Calculated properties

Crystal	Symmetry	System	Functional	Main component Vzz of the vanadium EFG tensor [10²¹ V/m²]	EFG asymmetry parameter η at V	⁵¹V nuclear quadrupole coupling constant (CQ) [MHz]	Highest pure quadrupole resonance frequency of V-51 [MHz]
Mg2VMoO6	R3	element: V	DFT (r2SCAN)	-4.52	0.40	5.68	1.20